Calculated properties

ωB97M-V/SMD//B3LYP-D4 predicts that the wet-etch step in which aqueous F⁻ breaks the Si-O bond of the SiO2 cluster model Si(OSiH3)F2-OSiH3 (no further explicit waters, etchant at 1 mol/L, associative path) (remark: this method missed its lab check; no saddle was found, so a constrained structure stands in for it; in ωB97M-V/SMD it lies below a neighboring minimum, so is no barrier from that side; with so few waters the separated reactants lie too high, so the etchant seems too reactive) has a Gibbs free energy of TS2 (Si–O bond cleavage) relative to the separated reactants at 25 °C of 27.1 kJ mol⁻¹.
LAK on r²SCAN geometries gives an H atom (neighbours Zn at 1.70 Å (which has 3 O), In at 1.85 Å (4 O), In at 2.26 Å (4 O); nearest O at 2.37 and 2.48 Å) at an O vacancy holding one H (charge -1; as H on metal; the missing O was bonded to 3 In and 1 Zn; nearest metals Zn at 1.7 Å, In at 1.9 Å, In at 2.0 Å, In at 2.4 Å and Ga at 3.7 Å) in amorphous In-Ga-Zn oxide (In:Ga:Zn = 2:1:1) (remark: such values missed their lab check, which had only other elements; a learned potential made the glass; it may ionize in a larger cell; metals trap two of the electrons, and in HSE06 such forms are almost never as stable as charge +1) a ²H quadrupole coupling C_Q (eQV_zz/h) of 0.061 MHz and a η (EFG) of 0.35.